Simulation summary

Task: estimate the RPBE result for ZrSi2 [Cmcm] (C49 structure, axes c < a < b, in tension along [100], other stresses relaxed) (remark: past the first instability in r2SCAN).
Answer: true stress at 10% elongation 14.6 GPa, true stress at 12.5% elongation 17.0 GPa, true stress at 15% elongation 19.0 GPa, true stress at 17.5% elongation 20.5 GPa, true stress at 20% elongation 21.7 GPa and true stress at 22.5% elongation 22.0 GPa

Task: estimate the HSE result for the S_P-V_In complex in zinc blende InP [F-43m] (charge 0, spin 1, about Cs symmetry) (remark: such values missed their lab check; the ground state is unsure; not corrected for spin contamination; values under 150 MHz may be the supercell's).
Answer: electron spin dipole-dipole part of the fine-structure parameter D -1055 MHz and unsigned ZFS E value (electron spin dipolar term only) 109 MHz

Q: What does r²SCAN give for a Zn atom (bonded to 3 O and 1 H; to 4 O without the defect; 1.71 Å from the defect) at interstitial H (charge -1; as H on metal; nearest metals Zn at 1.6 Å, Zn at 1.7 Å, In at 2.8 Å, Zn at 2.8 Å and Zn at 3.3 Å) in amorphous oxide of In and Zn in the atomic ratio 1:2 (remark: such values missed their lab check; a learned potential made the glass; usually not the lowest form at this charge)?
A: The ⁶⁷Zn C_Q is 22.7 MHz and the EFG tensor asymmetry is 0.38.

Q: What does r2SCAN+rVV10 give for polar o-ZrO2 with 12.5% of the cations replaced by Ti ((111) film at 0% biaxial strain, one quasi-random Zr28Ti4O64 cell, uniform polarization reversal with the polar and spacer layers swapping roles) (remark: this method missed its lab check; real films switch at far lower fields)?
A: The intrinsic coercive field from the maximum slope of the switching path, forward is 7.7 MV/cm and the backward-switching intrinsic Ec, from the steepest gradient of the energy–polarization path is 7.6 MV/cm.

Task: estimate the r2SCAN+rVV10 result for Al(100) slab, initially bare, with S surface coverage of 3.1 atoms per square nanometre (1.27 nm² cell) (remark: a rebuilt layer, which a real surface needn't reach).
Answer: average Bader charge on added S atoms coordinated to 3 Al -1.63 e and r(S-Al), average bond length for added S atoms bonded to 3 Al 2.317 Å

Q: What does optB86b-vdW on r2SCAN geometries give for Ir on Ta's site in TaN [P-62m] (the lowest of the inequivalent sites, rich limits set by the pure elements or spontaneous vacancies, ignoring other compounds) (remark: not checked against measurements; may not be converged with the cell's size)?
A: The heat of solution of bulk iridium at the Ta-rich limit is 3.83 eV and the heat of solution of bulk iridium at the N-rich limit is 1.15 eV.

Task: estimate the rev-vdW-DF2 result for an ordered monolayer of the sulfonic acid C10H5F17O3S (R-SO3H → RSO3* + ½ H2, R = 1H,1H,2H,2H-perfluorodecyl) on Ag(111) (clean surface) (3.47 molecules per nm², 1 per cell) (remark: this kind of calculation missed its lab check).
Answer: monolayer thickness (top atom of the uncoated surface to top atom of the molecules, excluding H) 15.0 Å

Q: What does r²SCAN give for In2O3 (Ia-3) doped on O sites at an atomic ratio Br/(Br + O) = 4.17% (1.9×10²¹ cm⁻³) (periodic array of neutral dopants, at the undoped r2SCAN lattice, no spin-orbit coupling) (remark: not checked against measurements)?
A: The doping-induced valence band edge shift (aligned at the host cores) is -0.050 eV, the spectral weight retained by the valence band edge is 92 %, the Br contribution to the valence band maximum is 2.1 %, the CBM shift upon doping, with host-core alignment is -0.020 eV, the Bloch spectral weight of the CB edge is 95 % and the projection of the CBM state onto Br is 1.7 %.